[r2SCAN] InCl [Fm-3m, cubic]: electron effective mass m* = 0.27 m_0
[rev-vdW-DF2] CuC2N3 [Cmcm, orthorhombic]: electron effective mass m* = 0.38 m_0
[PBEsol] SnPb2MgSe2S2 [P21/m, monoclinic], (2+2) SL (remark: doubtful: the gap is so narrow that the bands may be inverted): electron effective mass m* = 0.23 m_0
[PBEsol+D3(BJ)] ordered CuCNSe0.5S0.5 [Pc, monoclinic], (2+2) SL: electron effective mass m* = 0.52 m_0
[PBEsol] MnWO4 [Cmcm, orthorhombic] (remark: not the ground state): electron effective mass m* = 1.10 m_0
[LDA] RbKH2S2O6 [P1], 1 + 1 superlattice: electron effective mass m* = 1.38 m_0
[SG4] MoCa2SeO8 [P2/c, monoclinic], (2+2) SL: electron effective mass m* = 3.14 m_0
[PBEsol] HfSiO4 [I41/amd, tetragonal] (remark: doubtful): electron effective mass m* = 4.37 m_0
[PBEsol] Zn2PN3 [Cmc21, orthorhombic]: electron effective mass m* = 0.33 m_0
[SCAN+rVV10] ordered ZnS0.5Te0.25Se0.25 [I-4, tetragonal], (1+1) SL: electron effective mass m* = 0.14 m_0
[mBJ] SnZrGe2O8 [Cmmm, orthorhombic], (1+1) SL: electron effective mass m* = 0.41 m_0
[MVS] VNbIn2O8 [Amm2, orthorhombic], (1+1) SL (remark: doubtful): electron effective mass m* = 3.86 m_0
[MS-PBEl] ordered Cs0.5Rb0.5AgCdSe2 [P-4m2, tetragonal], (2+2) SL: electron effective mass m* = 0.20 m_0
[r2SCAN] AuGaS2 [I-42d]: electron effective mass m* = 0.08 m_0
[vdW-DF2] AuLa2LiO2S2 [P-4m2, tetragonal]: electron effective mass m* = 0.33 m_0
[r2SCAN] Ag2AlGaO4 [P-3m1], 3 + 3 superlattice: electron effective mass m* = 0.60 m_0